Simulation summary

Calculations on a top Zr atom (originally bonded to 6 F) carrying 1 acnac (the surface has 1 F fewer; acnac = 4-iminopent-2-en-2-olate) on (100) surface of β-ZrF4 (1.54 nm² cell) with r2SCAN+rVV10 yield a Bader charge on Zr of 2.81 e, a Σq_Bader over the ligands of -0.41 e, an outward movement of the Zr atom of 0.07 Å, a shortest bond length between the Zr atom and the surface of 2.08 Å and a no. of Zr-surface bonds left of 5.